compound & method & remark & refractive index n at λ = 633 nm \\
\hline
zinc indium gallium oxide glass (In/(Zn+In+Ga) = 0.29, Ga/(Zn+In+Ga) = 0.21) & r²SCAN with HSE06's shift & a learned potential made the glass & 2.054 \\